First-principles data

| Formula | Symmetry | Case | Functional | Remark | Calculated smallest direct gap [eV] | experiment |
|---|---|---|---|---|---|---|
| perovskite-type NbO3Rb | Amm2, No. 38 | - | HSE06@PBE | - | 4.808 | - |
| Al3BN4 | P3m1, No. 156 | pressure: 2 GPa | GW (G0W0 from PBE) | - | 6.298 | - |
| InGa4Al3Sb8 | R3m | +2.4% biaxial strain in the (10-10) plane | PBE+D4 | doubtful: the gap is so narrow that the bands may be crossed or inverted | 0.107 | - |
| vacancy-ordered double perovskite Cs2HfI6 | - | +1% equibiaxial strain in (110) | PBE0@PBE | - | 3.960 | - |
| Al2CaHfO6 | P4/mmm, No. 123 | pressure: 6 GPa | mBJ | - | 4.278 | - |
| Ge4S3Sn4Te9 | P1, No. 1 | - | HSE06@PBE | - | 0.910 | - |
| BaIP | Cc, No. 9 | +2.4% equibiaxial strain in (010) | PBE+D3 | - | 0.304 | - |
| Bi4Se3Te3 | Pm, No. 6 | +1.5% biaxial strain parallel to (001), zero out-of-plane strain | hybrid DFT (HSE06) | - | 1.166 | - |
| BrS3 | - | freestanding sheet | HSE06@PBE | - | 0.813 | - |
| GeSi2 | Cm, No. 8 | ε_[001] = -0.75%, uniaxial | DFT-PBE | - | 0.439 | - |
| cerussite (PbCO3) | Pnma | - | HSE06@PBE | - | 4.852 | band gap = 4.4 eV |
| cubic Br3CsPb | - | - | DFT-PBEsol | - | 1.423 | - |